DFT results

We ran rev-vdW-DF2 on COTe (R3m) and found that its bulk modulus is 5 GPa.
When ZrRuCoMg (F-43m) is calculated with MACE-MPA-0 (machine-learned potential), the bulk modulus is 132 GPa.
We ran r²SCAN on ScSb2 (P4/nmm) and found that its bulk modulus is 71 GPa.
When Ru4SiGe (Pmn2_1) is calculated with SevenNet-0 (machine-learned potential), the bulk modulus is 233 GPa.
When MgTaAu6 (P4/mmm) is calculated with SevenNet-0 (machine-learned potential), the bulk modulus is 136 GPa.
When SnP2 (Pa-3) is calculated with SevenNet-0 (machine-learned potential), the bulk modulus is 53 GPa.
We ran PBEsol on FeMg6Ge2 (P-62m) and found that its bulk modulus is 56 GPa.
We ran MACE-MPA-0 (machine-learned potential) on Sr2AuBiO6 (C2/m) and found that its bulk modulus is 81 GPa.
We ran rigid-ion Morse (force field) on Ca3MgGe4O12 (Pm) and found that its bulk modulus is 215 GPa.
We ran r²SCAN on K2HgGeSe4 (I-42m) and found that its bulk modulus is 24 GPa.
When Cr2Ni3 (I4/mmm) is calculated with SevenNet-l3i5 (machine-learned potential), the bulk modulus is 236 GPa.
We ran PET-MAD-S 1.6 (machine-learned potential) on Cs2PdF3I (Amm2) and found that its bulk modulus is 23 GPa.